First-principles data

With r2SCAN ΔSCF on HSE06+D3(BJ) geometries, we obtain for a Mo atom (bonded to 5 S at 2.36 to 2.37 Å; 2.4 Å from the defect's centre; 2.9 Å into the monolayer MoS2 from the other interface) at an S vacancy (charge +1; spin moment 1 μB; 1.5 Å into the monolayer MoS2 from the interface) in a stack of amorphous SiO2 on monolayer MoS2 (remark: atoms' shifts narrowly missed their lab check; one small model of the interface; the mean of any spin-split line; includes a wider rearrangement of the stack; atoms move off their sites; includes a move of the unpaired electrons, which photoemission may not show) a Mo 3d core-level shift vs. the average line in pristine monolayer MoS₂ of 0.28 eV.